2H-AlN, neutral nitrogen vacancy, 36-atom host supercell, Al-rich regime by PET-OMat-S (machine-learned potential) -> E_f 1.6 eV
Si2N2O (Cmc21, #36), neutral hydrogen at an interstitial site, 40 atoms per supercell, pure elements as reference by DFT-PBEsol -> E_f 2.4 eV
RuCuAl4 (I422), neutral Ru vacancy, 24-atom cell, from the pure elements by DFT-PBE (remark: doubtful: it includes the strain energy of another functional's geometry) -> E_f 2.0 eV
IrO2 (P42/mnm, #136), neutral oxygen self-interstitial, 24-atom host supercell, Ir-rich regime by DFT-PBE -> E_f 4.7 eV
AlGa2Sb3 (P3m1, #156), neutral gallium vacancy (site 1 of 2), 24 atoms per supercell, pure elements as reference by PBE+D4 (remark: doubtful) -> E_f 1.8 eV
Ni5Pt3Si8 (Cm, #8), neutral silicon antisite on the nickel site (site 2 of 4), 32 atoms per supercell, pure elements as reference by SevenNet-l3i5 (machine-learned potential) -> E_f 1.9 eV
Ga2TeSe, neutral gallium vacancy (next to 1 Ga and 3 Se) in a sheet, 64 atoms per supercell, pure elements as reference by MACE-MPA-0+D3(BJ) (machine-learned potential) -> E_f 1.7 eV
AlGa3P4 (P-43m), neutral P-on-Ga antisite, 32-atom cell, from the pure elements by DFT-PBE (remark: doubtful: it includes the strain energy of another functional's geometry) -> E_f 2.7 eV
Ge3Si3N8 (Cc), neutral Si vacancy (site 1 of 3), 28-atom cell, from the pure elements by PBE+D3(BJ) (remark: doubtful: it includes the strain energy of another functional's geometry) -> E_f 11.4 eV
MoWS2Te2 (P-6m2, #187), neutral sulfur vacancy, 24 atoms per supercell, pure elements as reference by MACE-MPA-0 (machine-learned potential) (remark: doubtful: it includes the strain energy of another functional's geometry) -> E_f 2.8 eV
Ag5SnPbO6 (P312), neutral Pb interstitial, 26-atom cell, from the pure elements by MACE-MPA-0 (machine-learned potential) -> E_f 1.3 eV
TaKO3 (P4/mmm, #123), neutral tantalum vacancy, biaxially strained by -1% in the (001) plane, supercell of 30 atoms, pure-element chemical potentials by DFT-PBE -> E_f 17.9 eV
NaSi2N3 (Cm, #8), neutral sodium vacancy, 36 atoms per supercell, pure elements as reference by DFT-PBEsol (remark: doubtful: it relaxed to a cell whose proportions differ from the given one's by over 8%) -> E_f 3.0 eV
Mo2Se3Te (P3m1, #156), neutral selenium vacancy (site 3 of 3), 24 atoms per supercell, pure elements as reference by PBE+D3(BJ) -> E_f 3.2 eV
rutile RuO2, neutral carbon at an interstitial site, 24-atom host supercell, Ru-rich regime by DFT-PBE (remark: doubtful: it includes the strain energy of another functional's geometry) -> E_f 3.7 eV
Cd6Se5Te (R3, #146), neutral selenium vacancy (site 3 of 3), 24 atoms per supercell, pure elements as reference by SevenNet-l3i5+D3(BJ) (machine-learned potential) -> E_f 2.7 eV
Zn2MgO3 (Cm, #8), neutral oxygen vacancy (site 4 of 6), 36 atoms per supercell, pure elements as reference by r2SCAN+rVV10 -> E_f 4.2 eV
Hf3SSe5 (Cm, #8), neutral hafnium vacancy (next to 1 S and 5 Se), 27 atoms per supercell, pure elements as reference by PBE+D3(BJ) -> E_f 7.1 eV
MoSeS (P-3m1, #164), neutral molybdenum vacancy (next to 6 Se), 36 atoms per supercell, pure elements as reference by r2SCAN+D3(BJ) -> E_f 5.7 eV
TiPtSi2 (Pm), neutral Pt vacancy (next to 2 Pt, 6 Si and 2 Ti), 32-atom cell, from the pure elements by DFT-PBE (remark: doubtful: it includes the strain energy of another functional's geometry) -> E_f 2.9 eV
SbInSeTe2, neutral tellurium vacancy (next to 3 Sb) in a sheet, 35 atoms per supercell, pure elements as reference by DFT (LDA) (remark: doubtful: it includes the strain energy of another functional's geometry) -> E_f 1.3 eV
NbTaLi2O6 (R3, #146), neutral lithium vacancy (site 1 of 2), 40 atoms per supercell, pure elements as reference by DFT-PBE -> E_f 5.4 eV
GaInSe2 (P-6m2, #187), neutral selenium vacancy (next to 3 In), 32 atoms per supercell, pure elements as reference by DFT (LDA) (remark: doubtful: it includes the strain energy of another functional's geometry) -> E_f 2.2 eV
TiHf3O8 (I-42m, #121), neutral oxygen vacancy (3-fold site), 24 atoms per supercell, pure elements as reference by DFT-PBE (remark: doubtful: it includes the strain energy of another functional's geometry) -> E_f 5.5 eV
Si2GeN4 (P21/m), neutral Ge interstitial, 28-atom cell, from the pure elements by DFT-PBEsol -> E_f 5.1 eV
AlIr2Ti (P4/mmm, #123), neutral oxygen at an interstitial site, 32 atoms per supercell, pure elements as reference by MACE-MPA-0 (machine-learned potential) -> E_f -0.1 eV
cubic spinel Ga2ZnO4, neutral gallium vacancy, 28 atoms per supercell, pure elements as reference by SevenNet-l3i5+D3(BJ) (machine-learned potential) -> E_f 9.4 eV
WTaN2 (Pmm2, #25), neutral hydrogen at an interstitial site, 24 atoms per supercell, pure elements as reference by DFT-PBEsol (remark: doubtful: it includes the strain energy of another functional's geometry) -> E_f 1.4 eV
GeSi7 (Pm), neutral Si vacancy (site 5 of 7), 32-atom cell, Ge-rich by SevenNet-l3i5 (machine-learned potential) -> E_f 2.3 eV
Ge4S2SeTe (Pm, #6), neutral sulfur vacancy (site 1 of 2), 32 atoms per supercell, pure elements as reference by DFT (LDA) (remark: doubtful: it includes the strain energy of another functional's geometry) -> E_f 2.8 eV
CoMnSb6 (C2/m, #12), neutral manganese vacancy, 32 atoms per supercell, pure elements as reference by DFT-PBEsol -> E_f 1.1 eV
GeSi9 (Cm, #8), neutral silicon vacancy (site 2 of 9), 30-atom host supercell, Si-rich regime by DFT-PBEsol -> E_f 3.6 eV